Calculated properties

PbPdO2 (space group I4/mmm) was studied in r²SCAN, where its ρ_calc equals 8.10 g cm⁻³, its energy above the convex hull of competing phases equals 40 meV atom⁻¹ and its atomisation energy per atom equals 4.04 eV per atom.

ordered CdSe0.25S0.75 (space group R3m) was studied in r²SCAN+rVV10, where its ρ_calc equals 5.02 g cm⁻³, its energy above the convex hull of competing phases equals 7 meV atom⁻¹ and its atomisation energy per atom equals 2.92 eV per atom.

Within r²SCAN, Sc4RhPt3 (space group Im-3m) is found to have a ρ_calc of 10.33 g cm⁻³, an energy above the convex hull of competing phases of 20 meV atom⁻¹, an atomisation energy per atom of 6.05 eV per atom and a density of states at the Fermi level of 0.53 per eV per atom.

Within r²SCAN+U, Na2BaCoO4 (space group I-42m) is found to have a ρ_calc of 4.30 g cm⁻³ and an energy above the convex hull of competing phases of 31 meV atom⁻¹.

Within r²SCAN, Cs3LiZnSe2I2 (space group I-4m2) is found to have a ρ_calc of 4.61 g cm⁻³, an energy above the convex hull of competing phases of 19 meV atom⁻¹ and an atomisation energy per atom of 2.89 eV per atom.

Within r²SCAN, Ta3VC4 (space group Cmmm) is found to have a ρ_calc of 12.43 g cm⁻³, an energy above the convex hull of competing phases of 31 meV atom⁻¹, an atomisation energy per atom of 8.01 eV per atom and a density of states at the Fermi level of 0.33 per eV per atom.

Ga3Mo4Se10S (space group P3) was studied in r²SCAN+rVV10, where its ρ_calc equals 5.87 g cm⁻³, its energy above the convex hull of competing phases equals 8 meV atom⁻¹ and its atomisation energy per atom equals 4.25 eV per atom.

Within r²SCAN, MnCuSi2P4 (space group I-4) is found to have a ρ_calc of 3.33 g cm⁻³, an energy above the convex hull of competing phases of 69 meV atom⁻¹, an atomisation energy per atom of 4.03 eV per atom and a density of states at the Fermi level of 0.29 per eV per atom.

Lu4Zr3O12 (space group P-1) was studied in r²SCAN, where its ρ_calc equals 7.95 g cm⁻³, its energy above the convex hull of competing phases equals -20 meV atom⁻¹ and its atomisation energy per atom equals 7.39 eV per atom.

Li2Ni19Si6O32 (space group C2/m) was studied in r²SCAN, where its ρ_calc equals 5.58 g cm⁻³, its energy above the convex hull of competing phases equals 15 meV atom⁻¹ and its atomisation energy per atom equals 5.35 eV per atom.

LiRu7Rh4 (space group P-6m2) was studied in PBEsol, where its ρ_calc equals 11.64 g cm⁻³, its energy above the convex hull of competing phases equals 29 meV atom⁻¹ and its density of states at the Fermi level equals 0.85 per eV per atom.

Within r²SCAN, Sc2Zr3Sb3 (space group P6_3/mcm) is found to have a ρ_calc of 6.78 g cm⁻³, an atomisation energy per atom of 4.90 eV per atom and a density of states at the Fermi level of 0.809 per eV per atom.

Within r²SCAN+rVV10, C12H9BNF5 (space group P1) is found to have a ρ_calc of 1.56 g cm⁻³, an energy above the convex hull of competing phases of 505 meV atom⁻¹ and an atomisation energy per atom of 4.95 eV per atom.

Cu4Au2Be2Te3 (space group P-4m2) was studied in r²SCAN, where its ρ_calc equals 8.45 g cm⁻³, its energy above the convex hull of competing phases equals 149 meV atom⁻¹, its atomisation energy per atom equals 3.41 eV per atom and its density of states at the Fermi level equals 0.26 per eV per atom.

CuFe4Au3O8 (space group R-3m) was studied in r²SCAN+U, where its ρ_calc equals 8.54 g cm⁻³ and its energy above the convex hull of competing phases equals 72 meV atom⁻¹.

LiCaSn (space group P6_3/mmc) was studied in PBEsol, where its ρ_calc equals 3.81 g cm⁻³, its energy above the convex hull of competing phases equals 43 meV atom⁻¹ and its density of states at the Fermi level equals 0.50 per eV per atom.